Computed values

Formula, Symmetry, Functional, Mean atomic volume [Å^3/atom]
Ag5 Li5 Mg1 Sb4, Pm, r²SCAN, 19.7
Mg4ZnSeS4, R3m, HSE, 22.8